Calculated properties

TASK predicts that BeZnI3Br (space group P1) (remark: doubtful) has a hole mass (harmonic mean over directions) of 1.835 m_e. AM05 predicts that SrCaAuAs (space group F-43m) has a calculated smallest direct gap of 0.477 eV.